First-principles data

With transition-state theory on optB88-vdW//r2SCAN+rVV10 (no better than guessing on published processes), we obtain for the initial uptake of (1,3-cyclohexadiene)(p-cymene)ruthenium after the inhibitor acetic acid (100 Pa; a full layer wherever it stays) on bare Ru(0001) versus methylated amorphous SiO2 (a model of SiOCH), with 2.8 Si-CH3 and 1.4 OH per nm² (precursor at 10 Pa) (remark: r2SCAN+rVV10 missed its lab check on sticking probabilities; first steps on ideal surfaces, not a film's selectivity; one patch of a glass that a learned potential made; the limits are for a further step that takes 1 s or no time; the slab may have a lower form; this approach missed its lab check on selectivity; uptake on Ru(0001) is rough; uptake on SiOCH is rough) a lower limit of log10 of the uptake-rate ratio Ru(0001)/SiOCH at 350 °C of -11.2 and an orders of magnitude by which uptake on Ru(0001) is faster than on SiOCH at 350 °C, upper limit of -8.9.